At the optPBE-vdW level, MgSc2Se4 (magnesium scandium selenide) in I-4, No. 82 shows an elastic stiffness c13 of 21.18 GPa, an elastic stiffness c33 of 33.43 GPa, an elastic stiffness c44 of 13.28 GPa, a Poisson's ratio (Voigt–Reuss–Hill average) of 0.333, an isotropic aggregate VP of 3.288 km s⁻¹ and a polycrystalline transverse sound velocity of 1.645 km s⁻¹.
According to BEEF-vdW, Ge3SeTe2 in Pmmn, No. 59 (uniaxial strain ∥ [100]: +1.2%) has a strain energy per atom of 0.751 meV/atom and a uniaxial stress σ (positive in tension) of 0.770 GPa.
According to hybrid DFT (HSE06), Rb5RhSO2 in P4/mmm, No. 123 has a largest atomic spin magnetic moment of 1.484 μB.
At the rev-vdW-DF2 level, VPtS2Te2 in P2/m, No. 10 shows an E_form of -0.5 eV atom⁻¹.